DFT results

PBE run on ZrTiSe4 (I-4m2), -1.5% uniaxial strain along [100] finished: DOS near EF (about ±0.2 eV) = 0.260 states/eV per atom
r2SCAN+rVV10 run on ZrMoN2 (P-6m2), +1% biaxial strain in the (10-10) plane finished: DOS near EF (about ±0.2 eV) = 0.321 states/eV per atom
PBE run on MoTaS4, nanosheet finished: DOS near EF (about ±0.2 eV) = 0.435 states/eV per atom
PBEsol run on ReHfSe4 (P2/m, #10), external pressure of 4 GPa finished: DOS near EF (about ±0.2 eV) = 0.477 states/eV per atom
r2SCAN run on PbAu2Ca2 (P4/mbm, #127), uniaxially strained by +2% along [110] finished: DOS near EF (about ±0.2 eV) = 0.404 states/eV per atom, σ_uniaxial (tensile > 0) = 1.151 GPa
PBEsol run on Mo3W4 (Fmm2, #42), uniaxially strained by +1% along [010] finished: DOS near EF (about ±0.2 eV) = 0.511 states/eV per atom, energy difference ΔE with respect to the unstrained lattice = 1.687 meV atom⁻¹, σ_uniaxial (tensile > 0) = 3.693 GPa
r2SCAN+D3(BJ) run on NbScSe2Te2 (P-6m2, #187) finished: DOS near EF (about ±0.2 eV) = 0.968 states/eV per atom
PBEsol run on tungsten monophosphide (WP) (Fm-3m, #225) finished: DOS near EF (about ±0.2 eV) = 1.005 states/eV per atom, average vF = 5.664 10⁵ m/s, energy relative to the WC-type phase = 827.8 meV atom⁻¹